Simulation summary

According to rev-vdW-DF2, Ga4SeTe5 (space group No. 8) (pressure: 4 GPa) has a V/N of 24.7 Å^3/atom. According to SCAN, Ga2NP (space group No. 115) (-1.2% [100] uniaxial strain) has a V/N of 15.4 Å^3/atom. At the GFN1-xTB (tight binding) level, In4NAs3 (space group No. 65) shows a V/N of 17.8 Å^3/atom. At the DFT-PBEsol level, Hg2Zn2SeSTe2 (space group No. 156) shows a V/N of 27.4 Å^3/atom.